a-HfO2 (6.7 OH/nm²), reaction [C4H11O3P]* + Ru(tmm)(CO)3 → [C4H11O3P]Ru(tmm)(CO)2* + CO (Ru(tmm)(CO)3 = tricarbonyl(trimethylenemethane)ruthenium) at a full inhibitor layer of butylphosphonic acid (bound by BuPO3H2 + OH* → PC4H10O3* + H2O; 3.3 per nm²), 1.19 nm² supercell by ωB97M-V//r²SCAN+rVV10 (remark: not checked against measurements; one patch of a glass that a learned potential made) => transition-state energy (relative to the separated reactants) 1.54 eV, activation barrier (from the adsorbed state) 2.18 eV, reaction energy (from the separated reactants to the adsorbed products) 1.04 eV, reaction energy (from the separated reactants to the separated products) 1.19 eV
methylated amorphous SiO2 as a model for SiOCH, with 2.8 Si–CH3 nm⁻² and 1.4 OH nm⁻², reaction [C4H9O3P]H* + MoO2Cl2 → [C4H9O3P]MoO2Cl* + HCl at a full inhibitor layer of butylphosphonic acid (bound by BuPO3H2 + OH* → PC4H10O3* + H2O; 0.7 per nm²), 1.45 nm² supercell by optB88-vdW//r²SCAN+rVV10 (remark: not checked against measurements; from a constrained structure, not a true saddle; one patch of a glass that a learned potential made; the constraint may raise the top; the slab may have a lower form) => transition-state energy (relative to the separated reactants) -0.46 eV, activation barrier (from the adsorbed state) 0.52 eV
amorphous Si3N4 with 4.3 NH2 and 4.3 NH per nm², reaction N-H* + Ru(C6H6)(chd) → N-Ru(C6H6)(chd·H)* (Ru(C6H6)(chd) = (benzene)(1,3-cyclohexadiene)ruthenium) at a full inhibitor layer of acetylacetone (enol) (bound by Hacac + NH2* → C5H7O2* + NH3; 3.4 per nm²), 1.16 nm² cell by r²SCAN+rVV10 (remark: not checked against measurements; from a constrained structure, not a true saddle; its edge-sharing tetrahedra may be unusually reactive; one patch of a glass that a learned potential made; the slab has a lower form) => transition-state energy (relative to the separated reactants) 5.50 eV, activation barrier (from the adsorbed state) 6.12 eV, shift of the transition-state energy by the inhibitor (inhibited less uninhibited surface, each at its best site) 4.57 eV
pristine W(110), reaction MoOF4 → MoF4* + O* at a full inhibitor layer of butanethiol (bound by BuSH → C4H9* + S* + ½ H2; 2.7 per nm²), 1.48 nm² supercell by optB88-vdW//r²SCAN+rVV10 (remark: not checked against measurements; an unconfirmed saddle; the inhibitors move aside, over an unknown barrier) => transition-state energy (relative to the separated reactants) -1.95 eV, activation barrier (from the adsorbed state) 0.67 eV, shift of the transition-state energy by the inhibitor (inhibited less uninhibited surface, each at its best site) 1.69 eV
bare Cu(111), reaction [C4H9S]* + MoCl5 → Cl* + [C4H9S]MoCl4 at a full inhibitor layer of butanethiol (bound by BuSH → C4H9S* + ½ H2; 6.1 per nm²), less one molecule per cell,, 1.48 nm² cell by rev-vdW-DF2//r²SCAN+rVV10 (remark: not checked against measurements; the top may be a constrained point on the way into the layer) => transition-state energy (relative to the separated reactants) -0.79 eV
a-Al2O3 (7.2 OH/nm²), reaction O-H* + MoCl5 → O-MoCl4* + HCl at a full inhibitor layer of acetic acid (bound by AcOH + OH* → C2H3O2* + H2O; 5.4 per nm²), less one molecule per cell,, 1.11 nm² supercell by optB88-vdW//r²SCAN+rVV10 (remark: not checked against measurements; a surface atom is drawn up, over an unknown barrier; one patch of a glass that a learned potential made; the reference layer relaxed to a lower form; the slab has a lower form; the top may be a constrained point on the way into the layer) => transition-state energy (relative to the separated reactants) 1.14 eV, shift of the transition-state energy by the inhibitor (inhibited less uninhibited surface, each at its best site) 2.37 eV
bare Ru(0001), reaction RuCpEt(CO)2 → C9H9O2Ru* + H* (by C-H scission; RuCpEt(CO)2 = dicarbonyl(cyclopentadienyl)(ethyl)ruthenium) at a full inhibitor layer of acetic acid (bound by AcOH → C2H3O2* + ½ H2; 7.6 per nm²), less one molecule per cell,, 1.57 nm² cell by rev-vdW-DF2//r²SCAN+rVV10 (remark: not checked against measurements) => transition-state energy (relative to the separated reactants) 0.94 eV, activation barrier (from the adsorbed state) 1.37 eV, shift of the transition-state energy by the inhibitor (inhibited less uninhibited surface, each at its best site) 3.46 eV
pristine Mo(110), reaction GaMe3 → GaMe2* + Me* (GaMe3 = trimethylgallium) at a full inhibitor layer of (dimethylamino)trimethylsilane (bound by SiMe3(NMe2) → SiC5H14N* + ½ H2; 2.0 per nm²), 1.54 nm² supercell by rev-vdW-DF2//r²SCAN+rVV10 (remark: not checked against measurements; the inhibitors move aside, over an unknown barrier; the top may be a constrained point on the way into the layer) => transition-state energy (relative to the separated reactants) -0.22 eV